- triclinic InSb2Se (P-1): r2SCAN+rVV10 net moment 0.00 μB/atom
- KCu7Ga8O16 (C2/m): r²SCAN net moment 0.00 μB/atom
- cubic HfW4Zr (F-43m): r²SCAN net moment 0.00 μB/atom
- CdCN2 (R-3m): HSE06 net moment 0.00 μB/atom
- U2CoGe2 (C2/m): r²SCAN net moment 0.00 μB/atom
- cubic Cr3Ge (Pm-3n): PBEsol net moment 0.00 μB/atom
- tetragonal Ca15Cu16FeO32 (I4/mmm): r2SCAN+U (remark: the magnetic order is undecided) net moment 0.06 μB/atom
- rhombohedral S3SbTl3 (R3m): HSE06 net moment 0.00 μB/atom
- orthorhombic STe2Y (Cmcm): r2SCAN+rVV10 net moment 0.00 μB/atom
- Sc5SbAs2 (Pnma): r2SCAN+rVV10 (remark: the magnetic order is undecided) net moment 0.00 μB/atom
- rhombohedral Hg2NiO6Te (R-3): r²SCAN net moment 0.00 μB/atom
- monoclinic Co2NZr6 (P21/c): r²SCAN net moment 0.00 μB/atom
- Zr2GeAs3 (P-4m2): r²SCAN net moment 0.00 μB/atom
- orthorhombic La2O4Zn (Pnma): r2SCAN+D4 net moment 0.00 μB/atom
- monoclinic Al2O9Y4 (P21/c): HSE06 net moment 0.00 μB/atom
- tetragonal GeK4Se4 (P-421c): r2SCAN+rVV10 net moment 0.00 μB/atom
- orthorhombic MnOsSc (Imma): r²SCAN net moment 0.00 μB/atom
- tetragonal InNd5Te4 (I4/m): r2SCAN+rVV10 (remark: 4f moments left out) net moment 0.00 μB/atom
- Ti3Ge2 (P4/mbm): r²SCAN (remark: the magnetic order is undecided) net moment 0.00 μB/atom
- tetragonal Ge4La2Mn3Zn (P42/mcm): r²SCAN net moment 0.00 μB/atom
- Zn16TcSi15O48 (P1): PBE0 (remark: the magnetic order is undecided) net moment 0.04 μB/atom
- orthorhombic P4Pd4Sr3 (Immm): r²SCAN net moment 0.00 μB/atom
- trigonal BiCo2O6 (P-31m): r2SCAN+rVV10 net moment 0.14 μB/atom
- Ba3ZnGe2 (Pnma): r2SCAN+rVV10 net moment 0.00 μB/atom
- Er2GeS (R-3m): r²SCAN (remark: 4f moments left out) net moment 0.00 μB/atom
- tetragonal Au3BiCa4 (I4/mmm): r2SCAN+rVV10 net moment 0.00 μB/atom
- triclinic Ge7O40Sn24Zr (P1): r2SCANh net moment 0.00 μB/atom
- monoclinic BaO11Ti5 (P21/c): HSE06 net moment 0.00 μB/atom
- monoclinic BiInSn3 (P21/m): r2SCAN+rVV10 net moment 0.00 μB/atom
- MnVOF5·4H2O (P1): HSE06+D3 (remark: the magnetic order is undecided) net moment 0.25 μB/atom
- cubic Ba4P4Ti (P-43n): r2SCAN+rVV10 net moment 0.00 μB/atom
- Sc3Hf5N8 (R-3m): r²SCAN net moment 0.00 μB/atom